Calculated properties

MACE-MPA-0 (machine-learned potential) run on KIn2Ga (space group F-43m) finished: average volume per atom = 27.6 Å³ per atom
PET-OMat-S (machine-learned potential) run on PtLi2H2 (space group I4/mmm) finished: average volume per atom = 10.0 Å³ per atom